First-principles data

1. diamond cubic Si (Fd-3m), Al on Si's site next to a vacancy of Si, charge 0, spin 1/2, about C2h symmetry, nucleus: Si with 3 Si at 2.36 to 2.40 Å and 1 Al at 2.77 Å, with the most spin, mean of 2 alike: DFT-HSE06 (remark: sensitive to the k-mesh; the isotropic part lacks core polarization) eigenvalue of A(²⁹Si) closest to zero -144 MHz, middle principal silicon-29 HFC value by magnitude -145 MHz, largest-magnitude principal value of the ²⁹Si hyperfine tensor -207 MHz
2. α-quartz SiO2, V_{Si}–H_{i} complex, charge +1, spin 1, about C1 symmetry, nucleus: Si with 4 O at 1.58 to 1.69 Å, 3.9 Å from the atom with the most spin: DFT-HSE06 (remark: the isotropic part lacks core polarization) eigenvalue of A(²⁹Si) closest to zero 0.28 MHz, middle principal silicon-29 HFC value by magnitude 0.31 MHz, largest-magnitude principal value of the ²⁹Si hyperfine tensor -0.63 MHz
3. zincblende Si0.5Ge0.5, H_{i} center, an ordered alloy, charge 0, spin 1/2, about C3v symmetry, nucleus: Si with 1 H at 1.58 Å and 4 Ge at 2.39 to 2.75 Å, 2.75 Å from the atom with the most spin: DFT-HSE06 (remark: this charge is never the stable one; probably depends on the cell's size; sensitive to the k-mesh; rough, as it's sensitive to the k-mesh; the isotropic part lacks core polarization) eigenvalue of A(²⁹Si) closest to zero -2.20 MHz, middle principal silicon-29 HFC value by magnitude -2.20 MHz, largest-magnitude principal value of the ²⁹Si hyperfine tensor 3.24 MHz
4. β-Si3N4, Ti_{Si} center, charge -2, spin 1, about Cs symmetry, nucleus: Si with 4 N at 1.64 to 1.74 Å, 3.17 Å from the atom with the most spin: DFT-HSE06 (remark: the isotropic part lacks core polarization) eigenvalue of A(²⁹Si) closest to zero -10.4 MHz, middle principal silicon-29 HFC value by magnitude -10.9 MHz, largest-magnitude principal value of the ²⁹Si hyperfine tensor -13.0 MHz
5. 4H-SiC, F_{C}–O_{i} complex, 4H polytype, charge 0, spin 1/2, on the quasi-cubic site of C, about Cs symmetry, nucleus: Si with 4 C at 1.88 to 1.92 Å, 2.85 Å from the atom with the most spin, mean of 2 alike: DFT-HSE06 (remark: probably depends on the cell's size; the isotropic part lacks core polarization) eigenvalue of A(²⁹Si) closest to zero -27.6 MHz, middle principal silicon-29 HFC value by magnitude -28.3 MHz, largest-magnitude principal value of the ²⁹Si hyperfine tensor -35.6 MHz
6. Si2N2O (No. 36), F_{O}–V_{Si} complex, charge -2, spin 1/2, about C1 symmetry, nucleus: Si with 3 N at 1.63 to 1.79 Å and 1 O at 1.66 Å, 4.46 Å from the atom with the most spin: DFT-HSE06 (remark: the isotropic part lacks core polarization) eigenvalue of A(²⁹Si) closest to zero -6.71 MHz, middle principal silicon-29 HFC value by magnitude -6.81 MHz, largest-magnitude principal value of the ²⁹Si hyperfine tensor -10.2 MHz